Calculated properties

PBE0-D3(BJ)//ωB97X-D3(BJ) run on gas-phase ion-pair formation e⁻ + HfCl3(NEt2) → HfCl3⁻ + NEt2⁺ (rearranged) + e⁻ (remark: not checked against measurements) finished: thermodynamic threshold energy at 0 K = 8.08 eV
B2GP-PLYP-D3(BJ)//ωB97X-D3(BJ) run on the gas-phase ion-pair formation e⁻ + TaCl4(NHMe) → TaCl3(NHMe)⁺ + Cl⁻ + e⁻ (remark: not checked against measurements) finished: thermodynamic threshold energy at 0 K = 6.86 eV